Simulation summary

## Ge-substituted cubic BN (F-43m) ([Ge] = 1.3×10²¹ cm⁻³, 1.56% of N sites), regular array of uncharged dopant atoms, r2SCAN-optimized cell of the undoped host, site point group 3m, spin-orbit effects omitted
r²SCAN results
remark: not checked against measurements; another form is close in energy, and other methods may prefer it
calculated average energy of the next-to-lowest majority-spin dopant-induced band in the gap, from the valence band edge: 1.74 eV
calculated E − EV at the bottom of the second-lowest majority-spin in-gap impurity band: 1.60 eV
calculated upper edge of the second-lowest majority-spin in-gap impurity band relative to the VBM: 1.94 eV
filling of the second-lowest spin-majority impurity band within the gap: 100 %
Ge site projection of the second-lowest spin-majority in-gap defect band: 33 %
contribution from atoms neighbouring the Ge impurity to the second-lowest-lying majority-spin defect band in the gap: 27 %